Calculated properties

Nb4MoCN4 in P3m1, V substituting for Nb (site 2 of 4), 1 in 16; HSE06; near-Fermi-level density of states (DOS, window half-width ≈ 0.4 eV) 0.109 states/eV per atom
PtRhScSn in I-4m2, No. 119; PBEsol; bulk elastic modulus 172 GPa
BaInPd in C2/m, No. 12, (010) surface plane, 9.5 Å thick; r2SCAN+SOC; near-Fermi-level density of states (DOS, window half-width ≈ 0.2 eV) 0.662 states/eV per atom
In2S3Si in P-1, No. 2; HISS; computed direct band gap 2.561 eV; m_h* (harmonic average over directions) 0.531 m_e
NbV2 in Fd-3m, No. 227, neutral interstitial H atom, calculated in a cell of 24 atoms; HISS+SOC; near-Fermi-level density of states (DOS, window half-width ≈ 0.4 eV) 0.875 states/eV per atom
CuRh3 in I4/mmm, No. 139, neutral Rh vacancy (site 1 of 2), calculated in a cell of 32 atoms; HSE03; near-Fermi-level density of states (DOS, window half-width ≈ 0.4 eV) 0.895 states/eV per atom
SrCa3Rh in P-1; MACE-MPA-0 (machine-learned potential); volume 36.1 Å3/atom
TaW2Mo in Immm, (010) surface, 6.7 Å film; vdW-DF3-opt1 (remark: doubtful: it includes the strain energy of another functional's geometry); surface formation energy 3.47 J m⁻²
BiCuS3Sr in P21/m, No. 11, (001) surface plane, 8.4 Å thick; HSE06; computed band gap E_g 2.52 eV
LaNiP2Rh in P4/nmm, No. 129; PET-OMat-S (machine-learned potential); G_VRH 75.41 GPa; Young's modulus (Voigt–Reuss–Hill average) 192.0 GPa; elastic stiffness coefficient c11 214.4 GPa; elastic stiffness coefficient c12 103.3 GPa; elastic stiffness coefficient c13 100.1 GPa; elastic stiffness coefficient c33 233.5 GPa
MgPd4Pt in Cmmm, No. 65, (010) surface plane, 11.6 Å thick; PBEsol; surface formation energy 1.85 J m⁻²
CY in C2/m, No. 12, neutral interstitial H atom, calculated in a cell of 24 atoms; r2SCAN; maximum host-atom displacement 0.096 angstrom
Hf2Mo3N6Zr in P-62m, No. 189, (10-10) surface plane, 13.2 Å thick; r2SCAN; surface formation energy 2.32 J m⁻²
MoSeTe3W, S atom occupying a Te lattice site (site 1 of 3) in a sheet, 1 of 18 replaced; r2SCAN; computed largest E_g near the Fermi energy 1.214 eV; computed HOMO-LUMO gap 1.214 eV
AgMgPdPt in Pmmm, No. 47, neutral Ag antisite on the Pt site, pure-element reservoirs, 32-atom supercell; r2SCAN+SOC; E_f 0.34 eV
CFNSSn in Pnma, No. 62, neutral S vacancy, calculated in a cell of 40 atoms; r2SCAN+rVV10; computed largest E_g near the Fermi energy 3.094 eV; computed HOMO-LUMO gap 3.094 eV
AlFeSi in I4mm, No. 107, neutral Fe antisite on the Si site, pure-element reservoirs, 27-atom supercell; HSE06 (remark: doubtful: it includes the strain energy of another functional's geometry); E_f -0.02 eV
MgSO4 in I41/amd, (110) surface, 9.3 Å film; HISS; conduction band minimum below the vacuum level 1.85 eV
NiAuIn4 in P4/mmm, (101) surface, 7.3 Å film; r2SCAN; average nearest-neighbor distance 2.684 angstrom; separation of the film's two opposite outermost atomic planes 5.614 angstrom; smallest interatomic separation 2.628 angstrom
DyFe4Cu3O12 in Im-3; PBEsol; near-Fermi-level density of states (DOS, window half-width ≈ 0.4 eV) 0.819 states/eV per atom; DOS spin polarization near E_F -51.03 %; highest spin magnetic moment among all atomic sites 4.881 μ_B
C3Nb2Ti2 in P-1, No. 2, neutral Nb antisite on the Ti site, calculated in a cell of 28 atoms; LDA; near-Fermi-level density of states (DOS, window half-width ≈ 0.4 eV) 0.395 states/eV per atom
Ag2BaF8 in I422, No. 97, neutral Ag vacancy, calculated in a cell of 33 atoms; vdW-DF2; total magnetic moment per cell 2.999 μ_B; highest spin magnetic moment among all atomic sites 0.664 μ_B
Ti3W2Zn in P4/mmm, No. 123, (110) surface plane, 9.0 Å thick; rev-vdW-DF2; near-Fermi-level density of states (DOS, window half-width ≈ 0.2 eV) 1.349 states/eV per atom
Au4CuGa in Cmmm, (010) surface, 16.3 Å film; r2SCAN; average nearest-neighbor distance 2.677 angstrom; separation of the film's two opposite outermost atomic planes 14.23 angstrom; smallest interatomic separation 2.643 angstrom